{"compound": "AlNbCl8", "space_group": "Cmcm", "method": "r²SCAN+rVV10", "electrons per atom (filled shells, Al 3p)": 1.5, "electrons per atom (filled shells, Nb 4d)": 3.5, "electrons per atom (filled shells, Cl 3p)": 5.3, "band centre from the valence band top (filled shells, Cl 3p) [eV]": -1.81}
{"compound": "SrIrPt", "space_group": "Imma", "method": "r²SCAN", "states at the Fermi level [per eV per atom]": 0.50}